Calculated properties

compound; space group; case; functional; remark; result
CH3OH* → CH2OH* + H* on Mo(321) precovered with 10.8 F/nm²; -; cell cross-section 1.11 nm^2; r2SCAN+rVV10//rev-vdW-DF2; the same calculation in rev-vdW-DF2 missed its lab check on clean surfaces' barriers; "Ea from the adsorbed reactant 1.03 eV; reverse barrier height, Eb,rev, from products at infinite separation on the surface 0.44 eV; apparent activation energy relative to the gas-phase reactant 0.30 eV; transition-state energy relative to that on the clean surface, both referenced to the gas phase 0.81 eV"
near-interface O vacancy in GeO2/Ge(110); -; 5.2 Å into the amorphous GeO2 from interface 1, site bonded to 2 Ge, EF at the VBM of Ge, vs. O2 molecules; r2SCAN; "one site in one model; a charge may be bound only by the small cell; not checked against measurements"; defect formation energy in charge state -2 4.39 eV
reaction TaH(NH2)Cp2* → Ta(NH2)Cp2* + H* on N-terminated ε-TaN(10-11); -; -; harmonic transition-state theory on rev-vdW-DF2; "this method missed its lab check on barriers; an adsorbate's ring lies on the surface, and has nearly left its metal"; "log10 of the forward rate constant in s⁻¹ at 200 °C 4.9; log10 of the forward rate constant in s⁻¹ at 300 °C 6.5; log10 of the forward rate constant in s⁻¹ at 400 °C 7.6"
orthorhombic Pmc2₁ MgZnO2 with In at 2.6×10²¹ cm⁻³ on 12.5% of Zn sites; -; ordered alloy supercell, periodic charge-neutral doping, pristine r2SCAN lattice constants, SOC not included; LAK on r2SCAN geometries; the same calculation in HSE06 missed its lab check; "calculated carrier-induced bandgap shift at matched electron density (undoped host, uniform neutralising background) -0.029 eV; optical gap widening in a charged cell of the undoped host with as many extra electrons and a uniform positive background 1.556 eV; electron optical effective mass (undoped host, same electron concentration, jellium background) 0.595 mₑ; intraband plasma frequency of the pure host at equal electron doping with a homogeneous neutralizing background 2.48 eV"
amorphous InGaO_x (In/Ga = 2/1); -; "O atom (of a hydroxyl; neighbours Ga at 1.90 Å (which has 5 O), In at 2.19 Å (5 O); H at 0.981 Å; 0.98 Å from the defect) at interstitial H (charge -1; as a hydroxyl; nearest metals Ga at 2.3 Å, Ga at 2.4 Å, In at 2.6 Å, In at 2.8 Å and Ga at 3.0 Å)"; HSE06 ΔSCF on r2SCAN geometries; "a learned potential made the glass; it may ionize in a larger cell; metals trap two of the electrons, and in HSE06 such forms are almost never as stable as charge +1; includes a lasting rearrangement of the glass; without the cell's charged background, about 0.2 eV higher per unit of positive charge"; oxygen 1s core-level binding energy minus its mean value in the film without defects 0.24 eV
amorphous InGaO_x (In/Ga = 1/5); -; "Ga atom (neighbours O at 1.86, 1.89, 1.91, 2.03 and 2.08 Å; nearest metal Ga at 3.03 Å; 2.99 Å from the defect) at an O vacancy (charge +2; the missing O was bonded to 3 Ga; nearest metals Ga at 1.9 Å, Ga at 2.2 Å, Ga at 2.8 Å, Ga at 3.0 Å and Ga at 3.3 Å)"; r2SCAN ΔSCF; "not checked against measurements; a learned potential made the glass; includes a lasting rearrangement of the glass; without the cell's charged background, about 0.2 eV higher per unit of positive charge"; gallium 2p core-level binding energy minus its mean value in the film without defects -0.78 eV
β-Si3N4; P63/m; Si on N's site next to interstitial H, on the N site with 3 Si neighbours at a mean 1.74 Å, net spin 1 μB at charge -1 and 0 μB at charge -2, in a metastable form at charge -2; HISS; "one charge is never the lowest (negative U); the pair isn't bound at some charges; such values missed their lab check"; "reorganisation energy λ for q = -1, starting at the q = -2 equilibrium geometry 1.12 eV; Huang–Rhys factor S for relaxation in charge state -1 from the geometry of charge state -2 28; effective mode energy in charge state -1, one-dimensional -1/-2 configuration coordinate 35 meV; reorganisation energy λ for q = -2, starting at the q = -1 equilibrium geometry 1.12 eV; Huang–Rhys factor S for relaxation in charge state -2 from the geometry of charge state -1 26; effective mode energy in charge state -2, one-dimensional -1/-2 configuration coordinate 37 meV"
zinc-blende CdTe; F-43m; F on Te's site next to a vacancy of Cd, charge +1; r2SCAN; -; "average net Bader charge of 2 cadmium atoms at a distance of 5.4 Å from the defect centre 0.57 e; Bader atomic charge at a single Te site (distance to defect centre: 5.4 Å) -0.58 e; Bader atomic charge at a single Cd site (distance to defect centre: 6.2 Å) 0.59 e; average net Bader charge of 2 cadmium atoms at a distance of 6.5 Å from the defect centre 0.59 e"
wurtzite ZnO with Li on 4.17% of the cation sites and Y on 4.17% of the cation sites; -; stress-free, one quasi-random Zn44Li2Y2O48 cell, uniform polarization reversal through the layered hexagonal structure; HSE06 on r2SCAN+rVV10 geometries; -; calculated band gap (at the transition state) 2.70 eV
4H-carborundum; -; vacant Si site next to the F interstitial (Va_Si–F_i), 4H polytype, charge -3, Cs symmetry, local vibrational mode: the only one, mainly a stretch of C-F; PBEsol at r2SCAN's lattice; may lie within the host's longitudinal optical band; ω_harm 992 1/cm
hydroxylated monoclinic ZrO2(-111), with 4.5 bridging OH per nm²; -; "O atom (bonded to H and C; donating an H bond to O) of intact adsorbed tBuCOOH, coverage 0.75 per nm²"; HSE06 ΔSCF on r2SCAN+rVV10 geometries; "its lab check passed, but had no case like this; at best metastable, as a reacted form is lower"; "O 1s binding energy (referenced to the vacuum level of the adsorbate-free surface, calibrated to one measured line) 538.17 eV; ΔEB(O 1s) relative to the substrate line 3.54 eV"
bare Co(0001); -; "C atom (bonded to H, C and S, and to Co of the surface; one of 2 alike) of intact adsorbed thiophene, coverage 1.19 per nm²"; RPBE ΔSCF on r2SCAN+rVV10 geometries; "its lab check passed, but had no case like this; at best metastable, as a reacted form is lower"; binding energy of the C 1s photoemission line (zero at the Fermi level, calibrated using one measured line) 284.53 eV